Simulation summary

At the scalar-relativistic PBE0 level, the Rb–Hf pair (neutral atoms, isolated) (lowest-energy electronic solution found, head-on encounter, energy as ECM) (remark: not checked against measurements) shows a distance of closest approach at 300 eV of 0.931 Å, a distance of closest approach at 1000 eV of 0.685 Å and a distance of closest approach at 3000 eV of 0.507 Å.

At the scalar-relativistic r²SCAN level, an isolated pair of neutral Li and Os atoms (lowest electronic state found, head-on collision, by centre-of-mass energy) (remark: not checked against measurements; lacks spin-orbit coupling, which matters here) shows a distance of closest approach at 1 eV of 1.599 Å, a distance of closest approach at 3 eV of 1.459 Å, a distance of closest approach at 10 eV of 1.215 Å, a distance of closest approach at 30 eV of 0.979 Å and a distance of closest approach at 100 eV of 0.738 Å.

At the scalar-relativistic CCSD(T) level, the Ba–Hg pair (neutral atoms, isolated) (lowest-energy electronic solution found, head-on encounter, energy as ECM) (remark: not checked against measurements; less sure, as one determinant describes the pair poorly) shows a distance of closest approach at 1000 eV of 0.787 Å.

According to scalar-relativistic CCSD(T), an isolated pair of neutral C and V atoms (lowest electronic state found, head-on collision, by centre-of-mass energy) (remark: not checked against measurements) has a distance of closest approach at 1000 eV of 0.3285 Å and a distance of closest approach at 3000 eV of 0.201 Å.

According to scalar-relativistic Hartree-Fock, the Mg–Nb pair (neutral atoms, isolated) (lowest-energy electronic solution found, head-on encounter, energy as ECM) (remark: not checked against measurements) has a distance of closest approach at 1 eV of 2.349 Å, a distance of closest approach at 3 eV of 2.000 Å, a distance of closest approach at 10 eV of 1.637 Å, a distance of closest approach at 30 eV of 1.320 Å, a distance of closest approach at 100 eV of 1.001 Å and a distance of closest approach at 300 eV of 0.722 Å.

According to scalar-relativistic ωB97M-V, the Cr–Pb pair (neutral atoms, isolated) (lowest-energy electronic solution found, head-on encounter, energy as ECM) (remark: not checked against measurements) has a distance of closest approach at 300 eV of 0.895 Å, a distance of closest approach at 1000 eV of 0.657 Å and a distance of closest approach at 3000 eV of 0.473 Å.

According to scalar-relativistic CCSD(T), the Ar–Tc pair (neutral atoms, isolated) (lowest-energy electronic solution found, head-on encounter, energy as ECM) (remark: not checked against measurements) has a distance of closest approach at 1000 eV of 0.561 Å and a distance of closest approach at 3000 eV of 0.3833 Å.

According to scalar-relativistic ωB97M-V, an isolated pair of neutral V and Y atoms (lowest electronic state found, head-on collision, by centre-of-mass energy) (remark: not checked against measurements) has a distance of closest approach at 1 eV of 1.856 Å, a distance of closest approach at 3 eV of 1.704 Å, a distance of closest approach at 10 eV of 1.501 Å, a distance of closest approach at 30 eV of 1.288 Å, a distance of closest approach at 100 eV of 1.034 Å and a distance of closest approach at 300 eV of 0.806 Å.

At the scalar-relativistic Hartree-Fock level, the C–In pair (neutral atoms, isolated) (lowest-energy electronic solution found, head-on encounter, energy as ECM) (remark: not checked against measurements) shows a distance of closest approach at 1 eV of 1.697 Å, a distance of closest approach at 3 eV of 1.599 Å, a distance of closest approach at 10 eV of 1.391 Å, a distance of closest approach at 30 eV of 1.130 Å, a distance of closest approach at 100 eV of 0.848 Å and a distance of closest approach at 300 eV of 0.632 Å.

According to scalar-relativistic PBE0, the Cl–W pair (neutral atoms, isolated) (lowest-energy electronic solution found, head-on encounter, energy as ECM) (remark: not checked against measurements; lacks spin-orbit coupling, which matters here) has a distance of closest approach at 1 eV of 1.732 Å, a distance of closest approach at 3 eV of 1.668 Å, a distance of closest approach at 10 eV of 1.524 Å, a distance of closest approach at 30 eV of 1.324 Å and a distance of closest approach at 100 eV of 1.062 Å.

According to scalar-relativistic PBE0, the Al–Kr pair (neutral atoms, isolated) (lowest-energy electronic solution found, head-on encounter, energy as ECM) (remark: not checked against measurements) has a distance of closest approach at 1 eV of 2.325 Å, a distance of closest approach at 3 eV of 1.987 Å, a distance of closest approach at 10 eV of 1.635 Å, a distance of closest approach at 30 eV of 1.332 Å, a distance of closest approach at 100 eV of 0.994 Å and a distance of closest approach at 300 eV of 0.722 Å.

At the scalar-relativistic LDA level, the Fe–Zr pair (neutral atoms, isolated) (lowest-energy electronic solution found, head-on encounter, energy as ECM) (remark: not checked against measurements) shows a distance of closest approach at 1000 eV of 0.589 Å and a distance of closest approach at 3000 eV of 0.4094 Å.

At the scalar-relativistic PBE0 level, an isolated pair of neutral Be and Ru atoms (lowest electronic state found, head-on collision, by centre-of-mass energy) (remark: not checked against measurements) shows a distance of closest approach at 1000 eV of 0.3546 Å and a distance of closest approach at 3000 eV of 0.2156 Å.

According to scalar-relativistic MP2, the F–Tl pair (neutral atoms, isolated) (lowest-energy electronic solution found, head-on encounter, energy as ECM) (remark: not checked against measurements) has a distance of closest approach at 300 eV of 0.740 Å, a distance of closest approach at 1000 eV of 0.521 Å and a distance of closest approach at 3000 eV of 0.3528 Å.

At the scalar-relativistic Hartree-Fock level, the V–Hf pair (neutral atoms, isolated) (lowest-energy electronic solution found, head-on encounter, energy as ECM) (remark: not checked against measurements; lacks spin-orbit coupling, which matters here) shows a distance of closest approach at 10 eV of 1.613 Å, a distance of closest approach at 30 eV of 1.333 Å and a distance of closest approach at 100 eV of 1.061 Å.

According to scalar-relativistic ωB97M-V, the H–He pair (neutral atoms, isolated) (lowest-energy electronic solution found, head-on encounter, energy as ECM) (remark: not checked against measurements; a point of its curve is missing) has a distance of closest approach at 30 eV of 0.2839 Å.